DFT (r2SCAN) gives Si: the Si(001) surface with 3 O and 3 H added, structure c5b057 a total energy change from the initial state of -3.33 eV.
DFT (r2SCAN) gives LuGeSbO6 (space group P312) a mean atomic volume of 11.8 Å³ per atom.
DFT (r2SCAN) predicts that Ca3Y3Pd6H (calcium yttrium palladium hydride) (space group R3) (nonmagnetic calculation) has a calculated energy band gap of 0.00 eV.
DFT (r2SCAN) predicts that PON (space group Cc) has a mean atomic volume of 12.6 Å³ per atom.